the reaction SiF* → F* + Si* on Si/Ti-terminated Ti5Si3(0001) was studied in rev-vdW-DF2 (remark: the program warned about an electronic state), where its r(F···Si) of the scissile bond in the transition structure equals 2.19 Å, its modulus of the imaginary harmonic frequency of the transition structure on a rigid slab equals 155 1/cm, its net QTAIM charge on the adsorbate in the transition state equals -1.11 e and its ZPE difference between transition state and initial state equals -0.03 eV.

Within rev-vdW-DF2, the reaction SiF* → F* + Si* on Ir(111) is found to have a r(F···Si) of the scissile bond in the transition structure of 2.42 Å, a modulus of the imaginary harmonic frequency of the transition structure on a rigid slab of 173 1/cm, a net QTAIM charge on the adsorbate in the transition state of 0.45 e and a ZPE difference between transition state and initial state of -0.04 eV.

Within rev-vdW-DF2, cleavage of fluorine from surface-bound SiFI2, with SiI2 and F both staying adsorbed, on NbSi2(10-12) terminated by silicon is found to have a r(F···Si) of the scissile bond in the transition structure of 2.16 Å, a modulus of the imaginary harmonic frequency of the transition structure on a rigid slab of 153 1/cm, a net QTAIM charge on the adsorbate in the transition state of -0.83 e and a ZPE difference between transition state and initial state of -0.03 eV.

Within rev-vdW-DF2, SiF3_ad → SiF2_ad + F_ad on δ-Ni2Si (100) (Ni-terminated, axes b < a < c) is found to have a r(F···Si) of the scissile bond in the transition structure of 2.17 Å, a modulus of the imaginary harmonic frequency of the transition structure on a rigid slab of 183 1/cm, a net QTAIM charge on the adsorbate in the transition state of -0.47 e and a ZPE difference between transition state and initial state of -0.04 eV.

Within rev-vdW-DF2, the surface reaction SiClF3* → SiClF2* + F* on the Si-terminated MnP-type RhSi(011) surface (axes b < a < c) is found to have a r(F···Si) of the scissile bond in the transition structure of 1.70 Å, a modulus of the imaginary harmonic frequency of the transition structure on a rigid slab of 154 1/cm, a net QTAIM charge on the adsorbate in the transition state of -0.32 e and a ZPE difference between transition state and initial state of -0.03 eV.

Within rev-vdW-DF2, F transfer from adsorbed SiH2F to the Si/Ti-terminated C54-TiSi2(131) surface (unit cell with a < b < c) to give SiH2* and F* is found to have a r(F···Si) of the scissile bond in the transition structure of 1.97 Å, a modulus of the imaginary harmonic frequency of the transition structure on a rigid slab of 96 1/cm, a net QTAIM charge on the adsorbate in the transition state of -0.53 e and a ZPE difference between transition state and initial state of -0.02 eV.

the reaction SiF4* → SiF3* + F* on Si-terminated PtSi(011) (axes b < a < c) was studied in rev-vdW-DF2, where its r(F···Si) of the scissile bond in the transition structure equals 1.74 Å, its modulus of the imaginary harmonic frequency of the transition structure on a rigid slab equals 58 1/cm, its net QTAIM charge on the adsorbate in the transition state equals -0.44 e and its ZPE difference between transition state and initial state equals -0.04 eV.

Within rev-vdW-DF2, cleavage of fluorine from surface-bound SiCl2F, with SiCl2 and F both staying adsorbed, on TaSi2(10-12) terminated by silicon (remark: the saddle has no imaginary mode on a rigid slab) is found to have a r(F···Si) of the scissile bond in the transition structure of 2.04 Å, a net QTAIM charge on the adsorbate in the transition state of -0.78 e and a ZPE difference between transition state and initial state of -0.03 eV.

the dissociation of adsorbed SiHF into adsorbed SiH and F on Mo(111) was studied in rev-vdW-DF2, where its r(F···Si) of the scissile bond in the transition structure equals 2.27 Å, its modulus of the imaginary harmonic frequency of the transition structure on a rigid slab equals 165 1/cm, its net QTAIM charge on the adsorbate in the transition state equals -0.94 e and its ZPE difference between transition state and initial state equals -0.03 eV.